Simulation summary

According to DFT (PBEsol), Cu1 In1 Zn1 (space group No. 216) (in the PtZnIn lattice) has a wavenumber of the lowest-lying optical phonon at the Brillouin zone centre (negative if imaginary) of 103.7 1/cm, a λ of 0.480 and an electron mean free path (EMFP) at 300 K of 12.81 nm.
At the BLYP level, Al4 As2 In1 P3 (space group No. 44) (-3.6% equibiaxial strain in (001), other strain components zero) shows a calculated E$_g$ (direct) of 1.806 eV.
According to DFT (PBEsol), Cl6 Cs1 V1 (space group No. 12) (remark: doubtful) has an electron effective mass m* of 2.01 mₑ.
At the HISS+SOC level, Al2Ga2Sb3As (space group P3m1) shows a calculated bandgap of 0.7 eV.
According to r2SCAN meta-GGA, Cd1 N1 Zr3 (space group No. 47) (in the MgZr$_3$N lattice) has a mean nearest-neighbour (NN) spacing of 2.439 angstrom and an average Cd-site bond length (12 nearest neighbors) of 3.267 angstrom.
According to r2SCAN meta-GGA, AlTiZnGa (space group Pmmm) has a mean atomic volume of 15 Å³/atom.
At the PBEsol on HSE06 bands + spin-orbit coupling level, Al1 As2 B1 (space group No. 160) (uniaxial strain ∥ [1-100]: -1%) shows an orientation-averaged electron mobility at 300 K of 514.8 cm²/Vs and an average μ$_e$ perpendicular to the stress direction at T = 300 K of 567.8 cm²/Vs.
At the rVV10 level, InGaS2 (space group R3m) shows a calculated E$_g$ (direct) of 0.591 eV.